Simulation summary

| Formula | Symmetry | Case | Method | Remark | Result |
|---|---|---|---|---|---|
| amorphous Si<sub>3</sub>N<sub>4</sub> bearing 4.3 fluorine atoms and 4.3 NH groups per square nanometer | - | reaction Ru(tmm)(CO)3 → Ru(tmm)(CO)2* + CO (Ru(tmm)(CO)3 = tricarbonyl(trimethylenemethane)ruthenium), 1.16 nm² cell, gas at 10 Pa | transition-state theory on HSE06-D3(BJ)//r2SCAN+rVV10 | r2SCAN+rVV10 missed its lab check on sticking probabilities; its edge-sharing tetrahedra may be unusually reactive; one patch of a glass that a learned potential made; the slab has a lower form; with estimated vibrations | Arrhenius activation energy for reaction from the adsorbed state (250 °C) 1.97 eV; log10[k(250 °C)/s⁻¹] for the adsorbed precursor state reacting -5.7; log10(k_−1/s⁻¹) for the reverse step at 250 °C 5.8; log10 of the reactive uptake coefficient at 250 °C -16.5 |
| dissociation of YBr<sub>2</sub> into YBr and Br in the gas phase | - | - | PBE0-D3(BJ)//ωB97X-D3(BJ) | not checked against measurements | D_0 4.50 eV |
| breaking of the Si-O bond in a cluster model of SiO<sub>2</sub>, Si(OH)F<sub>2</sub>-OSi(OH)<sub>3</sub>, on reaction with F⁻ in the aqueous phase | - | 3 further explicit waters, etchant at 1 mol/L, associative path | ωB97M-V/SMD//B3LYP-D4 | this method missed its lab check; the change with temperature is unreliable | Δ‡G at 80 °C (greatest increase from the reactants or any preceding local minimum) 74.0 kJ mol⁻¹; common logarithm of the transition-state theory (TST) rate per bond per second in 1 molar etchant at 80 °C 1.9 |
| α-cristobalite SiO<sub>2</sub> (101) with silanol number α<sub>OH</sub> = 4.9 nm⁻² (single silanols) | - | surface O atom (bonded to Si, and to Ru of the adsorbate; 0.2 Å below the adsorbate-free surface's top heavy atom) beside the adsorbed product of the step O-Ru(C5H5)* + H2 → O-RuH* + CpH (earlier: RuCp2 binds at O-H and loses Cp as CpH), coverage 0.61 per nm² | PBEsol ΔSCF on r2SCAN+rVV10 geometries | its lab check passed, but had no case like this; the product may have lower forms | binding energy E<sub>b</sub> of the oxygen 1s level with respect to the vacuum level of the surface without adsorbates (calibrated to one measured line) 536.00 eV; E<sub>B</sub>(O 1s) − E<sub>B</sub>(substrate O 1s) -1.94 eV |
| Be–Ru pair (neutral atoms, isolated) | - | lowest electronic state found, relative to the separate atoms | scalar-relativistic CCSD(T) | not checked against measurements | interatomic potential energy U(r) at r = 0.9 Å 46.78 eV; interatomic potential energy U(r) at r = 1 Å 28.28 eV; interatomic potential energy U(r) at r = 1.1 Å 17.36 eV; interatomic potential energy U(r) at r = 1.2 Å 10.43 eV; interatomic potential energy U(r) at r = 1.3 Å 5.780 eV; interatomic potential energy U(r) at r = 1.4 Å 2.630 eV |
| Hf_Ti in free-standing monolayer TiS<sub>3</sub> | - | - | r2SCAN+rVV10 | a lower bound, as the guest's own compounds aren't counted; not checked against measurements | zero-charge defect formation energy, titanium-rich growth conditions, bulk hcp Hf as reference phase -0.80 eV; zero-charge defect formation energy, sulfur-rich growth conditions, bulk hcp Hf as reference phase -5.27 eV |
| amorphous Si2N2O with 1.7 NH2, 3.4 OH and 3.4 NH per nm² | - | reaction N-H* + MoCl5 → N-MoCl4* + HCl at a full inhibitor layer of (dimethylamino)trimethylsilane (bound by SiMe3(NMe2) + H* → SiC3H9* + C2H7N; 2.5 per nm²), 1.18 nm² cell | HSE06-D3(BJ)//r2SCAN+rVV10 | not checked against measurements; its edge-sharing tetrahedra may be unusually reactive; one patch of a glass that a learned potential made; the slab has a lower form | apparent barrier (transition state vs. separated reactants) -0.14 eV; transition-state energy difference between the inhibited and uninhibited surfaces (inhibited − uninhibited, each at its best site) 0.54 eV; E(separated products) − E(separated reactants) 0.14 eV |
| Si(001) 2×1 surface with the first layer replaced by Ge, without co-adsorbates | - | reaction BH2* → BH* + H* (decomposition of an adsorbed fragment; the group's H moves to a surface Ge atom that is three or more bonds from its site, and its B atom bonds to a surface Ge atom that is bonded to its site) at the two atoms of one dimer (Ge-BH2 and Ge-H), 2.36 nm² cell | rev-vdW-DF2//r2SCAN+rVV10 | r2SCAN+rVV10 missed its lab check on barriers; the surface rearranged as it relaxed | barrier height 1.61 eV; barrier for the reverse reaction 1.04 eV |
| InGaZnO<sub>4</sub> with an amorphous structure | - | Ga atom (bonded to 5 O; 3.16 Å from the defect) at interstitial H (charge -1; as H on metal; nearest metals Ga at 1.9 Å, In at 1.9 Å, Ga at 3.2 Å, Ga at 3.2 Å and Ga at 3.4 Å) | HSE06 on r2SCAN geometries | such values missed their lab check; a learned potential made the glass; usually not the lowest form at this charge; includes a lasting rearrangement of the glass | nuclear quadrupole coupling constant C_Q of ⁷¹Ga -21.8 MHz |
| hydrogenated amorphous silicon carbide (SiC:H) with 42% H (modelled as Si40C44H60) | - | one H2O molecule, at one cell's bottleneck, centred 1.56 Å from the nearest atom of the undisturbed glass, closest contact H to H 1.37 Å | r2SCAN on r2SCAN+rVV10 geometries | not checked against measurements; the glass is a bond-switching model | permeation barrier (highest point on the lowest-barrier path through the glass, relative to the free gas) 1.43 eV; migration barrier from the lowest-energy site to the highest saddle point on the most favorable path through the glass 1.51 eV |
| gaseous Ru(acac)2(CO)2 | - | name: bis(acetylacetonato)dicarbonylruthenium | ωB97M-V//ωB97X-D3(BJ) | - | weight of Ru-centered 4d orbitals in the vertical-ionization hole orbital 40 %; weight of O-centered 2p orbitals in the vertical-ionization hole orbital 33 %; weight of C-centered 2p orbitals in the vertical-ionization hole orbital 24 %; root-mean-square orbital radius r<sub>rms</sub> of the electron removed by vertical ionization 2.2 Å |
| cubic ruthenium monoaluminide | Pm-3m | freestanding 0.78-nm-thick (111)-oriented thin film, 9 atomic layers, both faces Al-terminated, with 6.5 N atoms/nm² adsorbed in an ordered layer on the top face | r²SCAN | the adsorbed layer is unstable against desorbing as molecules | separation of atomic planes 1 and 2 from the top after relaxation 0.926 Å; separation of atomic planes 2 and 3 from the top after relaxation 0.757 Å; separation of atomic planes 3 and 4 from the top after relaxation 0.824 Å |
| amorphous HfO2 with 6.7 F per nm² | - | reaction Hf(OCH3)* + F* + CH3OH(g) → Hf(OCH3)2* + HF(g) at a top Hf atom (originally bonded to 5 F and 1 O), 1.19 nm² cell | rev-vdW-DF2//r2SCAN+rVV10 | not checked against measurements; one patch of a glass that a learned potential made; the surface is metastable, as it has a lower form | ligand uptake energy (negative = exothermic) 0.04 eV |
| W (110), bare | - | reaction FC6H4NH2 → C6H5FN* + H* (by C-H scission), 1.13 nm² cell, gas at 10 Pa | transition-state theory on optB88-vdW//r2SCAN+rVV10 | r2SCAN+rVV10 missed its lab check on sticking probabilities; assumes that the H is carried off; with estimated vibrations | log10 of net reaction events per site per second at 150 °C, disregarding competing reactions 4.0; log10 of net reaction events per site per second at 250 °C, disregarding competing reactions 4.3; log10 of net reaction events per site per second at 350 °C, disregarding competing reactions 4.3; log10 of net reaction events per site per second at 450 °C, disregarding competing reactions 4.3 |
| otherwise H-terminated 4H-SiC(0001) with bilayer steps | - | reaction SiH3* → SiH2* + H* (decomposition of an adsorbed fragment; the group's H moves to a surface C atom that is two bonds from its site) at two neighbouring atoms of a step's edge (C-SiH3 and bare C), 2.62 nm² cell | r2SCAN+rVV10 | - | H-C bond length of the newly formed bond in the product 1.10 Å |
| L12 scandium trialuminide | - | point defect Ni<sub>Sc</sub> | RPBE | not checked against measurements | defect relaxation volume -4.5 Å³; min. slope of formation energy vs. (001) in-plane biaxial tensile strain across orientational variants of the defect 15 meV/%; max. slope of formation energy vs. (001) in-plane biaxial tensile strain across orientational variants of the defect 79 meV/%; strain derivative of the defect formation energy for uniaxial stress along [100] (tensile strain positive), minimum over defect orientations -20 meV/%; highest slope of formation energy vs. tensile strain among defect orientations, uniaxial stress along [100] 33 meV/% |
| scandium-doped wurtzite GaN (12.5% of cation sites) | - | stress-free, one quasi-random Ga42Sc6N48 cell, uniform polarization reversal through the layered hexagonal structure | HSE06 on r2SCAN+rVV10 geometries | - | computed band-gap energy (at the transition state) 2.8 eV |
| clean TiN(100) | - | TiCl4 adsorbed on a full inhibitor layer of butanethiol (bound by BuSH → C4H9S* + ½ H2; 5.6 per nm²), less one molecule per cell,, 1.78 nm² cell | r2SCAN+rVV10 | not checked against measurements; its electronic state is in doubt; the reference layer relaxed to a lower form | E<sub>ads</sub> of the molecule (negative = bound) -0.46 eV |
| wurtzite-type GaN with strontium substituted on 4.17% and tin on 4.17% of the cation sites | - | stress-free, one quasi-random Ga44Sr2Sn2N48 cell | HSE06 | not checked against measurements | k_t² 1.9 % |
| diamond cubic Si | Fd-3m | interstitial vanadium (V, which isn't a vacancy), net spin 4 μB at charge +1 and 5 μB at charge 0 | r²SCAN | the spin is unsure; this level is far from its measurements; such values missed their lab check | E<sub>rel</sub> (q = +1, from the q = 0 geometry) 0.02 eV; S (q = +1, from the q = 0 geometry) 0.72; effective phonon frequency ħΩ for charge state +1 in the +1/0 configuration coordinate diagram 31 meV; E<sub>rel</sub> (q = 0, from the q = +1 geometry) 0.02 eV; S (q = 0, from the q = +1 geometry) 0.70; effective phonon frequency ħΩ for charge state 0 in the +1/0 configuration coordinate diagram 30 meV |
| gas-phase dissociation SiMe⁺ → Si + CH3⁺ | - | - | ωB97M-V//ωB97X-D3(BJ) | not checked against measurements | energy change on dissociation at 0 K 5.98 eV |
| a-InGaZnO (In:Ga:Zn = 4:1:1) | - | O atom (bonded to 4 In; 2.64 Å from the defect) at an O vacancy holding two H (charge +2; as one H on metal and a hydroxyl; the missing O was bonded to 3 In and 1 Ga; nearest metals In at 2.2 Å, In at 2.2 Å, In at 2.3 Å, Ga at 2.4 Å and In at 3.1 Å) | HSE06 on r2SCAN geometries | such values missed their lab check; a learned potential made the glass | ¹⁷O quadrupole coupling constant (C_Q) -2.30 MHz |
| aqueous Ga(OH)<sub>2</sub>(H<sub>2</sub>O)-NHGa(OH)<sub>2</sub>(H<sub>2</sub>O) + HF reaction (Ga–N cleavage, GaN cluster model) | - | 3 further explicit waters, etchant at 1 mol/L, a path on which the metal first binds the new group | ωB97M-V/SMD//B3LYP-D4 | this method missed its lab check; includes the metal's uptake of water; the metal may hold too few waters; forms with a further bridge, which can be much lower, were left out | electronic energy change on forming the reactant complex from the isolated reactants -85.6 kJ mol⁻¹; ΔE<sub>elec</sub> of TS1 (Ga–F formation, H transfer) vs. separated reactants -50.4 kJ mol⁻¹; electronic energy change from separated reactants to the intermediate in which the metal has gained a ligand other than water and the bond is still intact -106.6 kJ mol⁻¹; ΔE(TS2, Ga–N cleavage) relative to separated reactants -39.8 kJ mol⁻¹; product complex (PC) electronic energy relative to infinitely separated reactants -109.7 kJ mol⁻¹ |
| the second transition state in the aqueous cleavage of the Si-O bond of Si(OH)3-OSO2OH (a cluster model of SiO2 in sulfuric acid) by OH⁻ | - | 3 further explicit waters, etchant at 1 mol/L, associative path; at this point: Si-O breaks and 2 H transfers | ωB97M-V/SMD//B3LYP-D4 | - | Wiberg bond order (WBO) of the silicon–oxygen bond to the leaving group 0.40; IAO partial charge of the central Si 1.86 e; leaving O atom charge (IAO) -0.98 e |